DFT results

We ran r2SCAN+rVV10 on hexagonal MgMn6SnGe5 (P-6m2) (remark: doubtful: it includes the strain energy of another functional's geometry) and found that its formation energy referenced to the P6/mmm phases of MgMn6Sn6 and MgMn6Ge6 is 26.02 meV per atom.